First-principles data

substitutional F at the O site in amorphous InGaZnO4, on a threefold-coordinated O site with Ga (1.85, 1.86 Å) and Zn (2.11 Å) neighbors in the pristine host | HISS (remark: a learned potential made the glass; not checked against measurements; one site in one model; includes a lasting rearrangement of the glass) | (+1/-1) transition level below the conduction band 0.31 eV